Simulation summary

* InB2As3 (P-3m1): DFT (LDA) electronic DOS in a window of about ±0.4 eV centered on the Fermi energy 0.363 states/eV per atom
* BiO2 (bismuth tetroxide) (P42/mnm), initial structure: Imma: DFT (r2SCAN) electronic DOS in a window of about ±0.4 eV centered on the Fermi energy 0.340 states/eV per atom, E − E_fluorite -90.04 meV/atom
* W4CoP (P4/mcc): DFT (LDA) electronic DOS in a window of about ±0.4 eV centered on the Fermi energy 0.518 states/eV per atom
* VReS4 (P-3m1): DFT (r2SCAN) electronic DOS in a window of about ±0.4 eV centered on the Fermi energy 0.527 states/eV per atom, electron spin polarization in an energy window around E_F -9.10 %, maximum site-projected spin moment 0.792 μB
* HfZr2NbO8 (I-4), under uniaxial strain of -3% in the [001] direction: DFT-PBE (remark: doubtful) electronic DOS in a window of about ±0.4 eV centered on the Fermi energy 0.326 states/eV per atom
* W3NbS8 (P-6m2), +3% biaxial strain in the (0001) plane: r2SCAN+rVV10 (remark: doubtful) electronic DOS in a window of about ±0.4 eV centered on the Fermi energy 0.185 states/eV per atom
* ZrNb2V3N6 (P3m1): LAK electronic DOS in a window of about ±0.4 eV centered on the Fermi energy 0.355 states/eV per atom
* Co3Ni2Si10 (Immm), ε_biax = -3% in the (100) plane: DFT-PBE (remark: doubtful: the k-mesh, or the interpolation on it, may be too coarse) electronic DOS in a window of about ±0.4 eV centered on the Fermi energy 0.215 states/eV per atom